First-principles data

Within DFT (PBEsol), TaTi3C2Ge2 (space group Pmm2) is found to have a density of states N(E) averaged over approximately E$_{F}$ ± 0.2 eV of 0.560 states/eV per atom.